Simulation summary

- Si, Au on a lattice site paired with the H interstitial (Au_Si–H_i), charge 0, spin 1, about Cs symmetry, nucleus: Au with 1 H at 1.71 Å and 4 Si at 2.36 to 2.55 Å, part of the defect and with the most spin: DD-PBE0 on HSE06 geometries (remark: transition-metal guests' couplings missed their lab check; the ground state is unsure; the orbital term is left out, and may be large) isotropic ¹⁹⁷Au hyperfine coupling a -23.0 MHz, axial ¹⁹⁷Au hyperfine coupling b (A∥ = a + 2b) -8.18 MHz
- electron-impact cracking of C2H5Cl gas to C2H5⁺ + Cl + 2e⁻, parent molecule: chloroethane: r2SCAN-D4//ωB97X-D3(BJ) thermochemical threshold energy at 0 K 11.70 eV